DFT results

When a fluorine dopant on a nitrogen site next to an iron dopant on a gallium site (F_N–Fe_Ga) in wurtzite GaN (charge +1, spin 2, about Cs symmetry, nucleus: Ga with 4 N at 1.91 to 1.96 Å, 3.22 Å from the atom with the most spin, mean of 2 alike) is calculated with DD-PBE0 on HSE06 geometries, the CQ(⁶⁹Ga) is 7.93 MHz and the site spin magnetisation (Voronoi-cell integration) is 0.011 electrons.

We ran DD-PBE0 on HSE06 geometries on a chlorine dopant on an oxygen site next to a zinc dopant on a gallium site (Cl_O–Zn_Ga) in β-Ga2O3 (charge +1, spin 1/2, on the Ga site with 4 O at a mean 1.84 Å and the O site with 3 Ga at a mean 1.91 Å, about C1 symmetry, nucleus: Ga with 6 O at 1.92 to 2.08 Å, 2.01 Å from the atom with the most spin) and found that its CQ(⁶⁹Ga) is 10.6 MHz and its site spin magnetisation (Voronoi-cell integration) is -0.005 electrons.